Computed values

Q: What does sX-LDA give for Hf2 S8 Sn1 Ta1 (#156)?
A: The density of states N(E) averaged over approximately EF ± 0.4 eV is 0.189 states/eV per atom.

Q: What does r2SCAN-L give for Al2 Co7 (#164) (FM state)?
A: The theoretical bandgap is 0.00 eV.